Computed values

compound  space group  case  method  result
tetragonal Ti3Ir4Al  No. 139  -  r2SCAN  K_0 247 GPa
monoclinic Pb8Ti15TcO39N  No. 8  -  r²SCANh  cell volume per atom 13.7 Å^3/atom
monoclinic Gd7Cu16ZnO32  No. 3  -  r2SCAN  formation energy from the elements -1.73 eV/atom
ZnMnF6  R-3  start: r²SCAN  spin-polarised G0W0@r²SCAN (with r²SCAN+U's spin-orbit coupling added)  fundamental gap from one-shot GW on top of r2SCAN with SOC included 5.60 eV; energy separation between spin-up and spin-down conduction band minima from single-shot GW on r2SCAN with SOC 0.35 eV; energy of the lowest unoccupied d level above the conduction band minimum (G0W0 on r2SCAN, with SOC) 0.00 eV